Calculated properties

At the BEEF-vdW level, GeBiTe2Se [C2] (+1% isotropic strain within the (001) plane) (remark: without LO-TO splitting) shows a top zone-centre optical mode of 282 cm-1.
At the GGA-PBEsol level, NiB4 [R-3m] shows a resistivity–mean free path product in the basal plane of 13.34 10⁻¹⁶ Ω m², a ρ_0λ along c of 8.067 10⁻¹⁶ Ω m², a Poisson's ratio (Voigt–Reuss–Hill average) of 0.242, a longitudinal sound speed in the polycrystalline material of 10.12 km/s, a S-wave velocity of the polycrystalline material of 5.905 km/s and a Debye temperature (elastic) of 1010 K.
According to HSEsol, CaO2 (calcium dioxide) [Cmcm] has a computed E_g of 4.4 eV.
At the GGA-PBEsol level, Pb4SnSe2Te3 [R3m] shows a computed E_g of 0.2 eV.